Calculated properties

amorphous Al68Ti20Si12 oxide | r²SCAN with HSE06's shift (remark: a learned potential made the glass) | theoretical Tauc bandgap Eg: 4.273 eV | real part of the refractive index at 633 nm: 1.819
amorphous GeSbSe (atomic ratio Ge:Sb:Se = 35:16:49) | r²SCAN with HSE06's shift (remark: a learned potential made the glass; this method failed a lab check: Tauc gap, between like materials) | theoretical Tauc bandgap Eg: 0.788 eV
amorphous In45Sn40W15 oxide | r²SCAN with HSE06's shift (remark: a learned potential made the glass) | theoretical Tauc bandgap Eg: 3.054 eV | real part of the refractive index at 633 nm: 2.071
amorphous GeSeS (atomic ratio Ge:Se:S = 27:50:23) | r²SCAN with HSE06's shift (remark: a learned potential made the glass; this method failed a lab check: Tauc gap, between like materials) | theoretical Tauc bandgap Eg: 2.088 eV
amorphous Ti22.6Ga4.5La4.2Hf3.5O65.2 | r²SCAN with HSE06's shift (remark: a learned potential made the glass) | theoretical Tauc bandgap Eg: 4.183 eV | real part of the refractive index at 633 nm: 2.269
amorphous B59Mg24Ge17 oxide | r²SCAN with HSE06's shift (remark: a learned potential made the glass) | theoretical Tauc bandgap Eg: 5.534 eV | real part of the refractive index at 633 nm: 1.559
amorphous Si22.8Sr8.9Ca6.9O61.4 | r²SCAN with HSE06's shift (remark: a learned potential made the glass) | theoretical Tauc bandgap Eg: 6.236 eV | real part of the refractive index at 633 nm: 1.607
amorphous Si63Mg28B9 oxide | r²SCAN with HSE06's shift (remark: a learned potential made the glass) | theoretical Tauc bandgap Eg: 6.449 eV | real part of the refractive index at 633 nm: 1.549
amorphous Ti14.4Ge10.3Nb7.4O67.9 | r²SCAN with HSE06's shift (remark: a learned potential made the glass) | theoretical Tauc bandgap Eg: 4.221 eV | real part of the refractive index at 633 nm: 2.116
amorphous Al0.63Mg0.27Hf0.05Si0.05OxNy (N/(N+O) = 0.29) | r²SCAN with HSE06's shift (remark: a learned potential made the glass) | theoretical Tauc bandgap Eg: 4.464 eV | real part of the refractive index at 633 nm: 1.818
amorphous In30.6W4.5Ga2.2O62.7 | r²SCAN with HSE06's shift (remark: a learned potential made the glass) | theoretical Tauc bandgap Eg: 2.802 eV | real part of the refractive index at 633 nm: 2.094
amorphous Al16.9Si10.5Zr5.6Sr4.5O62.3 | r²SCAN with HSE06's shift (remark: a learned potential made the glass) | theoretical Tauc bandgap Eg: 5.715 eV | real part of the refractive index at 633 nm: 1.682